Simulation summary

Compound  Space group  Functional  Nearest neighbours (Ge–Ge) [Å]  Nearest neighbours (Al–Ge) [Å]  Nearest neighbours (Zr–Ge) [Å]
AlZr2Ge3  Amm2, No. 38  r²SCAN  2.67  2.69  2.75